rearranged form of amorphous SiO2 with free OH, then modified (added HCl: 0.7 per nm²), recoil ejection of Cl from the surface, kick along the outward normal to the Cl atom, which has 1 Cl-Si bond to the surface and lies 0.33 Å below the highest atom, 1.45 nm² cell at 0 K, one trajectory after a recoil of 6.906 eV | r²SCAN molecular dynamics (remark: a learned potential made the glass) | gain in potential energy (at 8.74 fs): 0.77 eV | gain in potential energy (at 17.74 fs): 1.96 eV | gain in potential energy (at 29.74 fs): 3.27 eV | gain in potential energy (at 41.74 fs): 4.16 eV | gain in potential energy (at 59.74 fs): 4.81 eV | gain in potential energy (at 80.74 fs): 5.32 eV